Calculated properties

gamma-Ca2SiO4 (Pnma) / r2SCAN / thermal expansion coefficient along the a axis at room temperature 7.0 ppm/K / α$_b$ (300 K) 10.9 ppm/K / c-axis CTE at room temperature 6.1 ppm/K; vs experiment: Ca2SiO4 (β, P21/c): linear thermal expansion coefficient 14.4 10⁻⁶/K (298 to 1273 K), linear thermal expansion coefficient 14.4 10⁻⁶/K (mean over a temperature range)
rhombohedral perovskite AlBiO$_3$ / r2SCAN / thermal expansion coefficient along the a axis at room temperature 7.5 ppm/K / α$_b$ (300 K) 7.5 ppm/K / c-axis CTE at room temperature 7.8 ppm/K
alpha-tin(II) oxide (P4/nmm) / r²SCAN+rVV10 / thermal expansion coefficient along the a axis at room temperature 9.7 ppm/K / α$_b$ (300 K) 9.7 ppm/K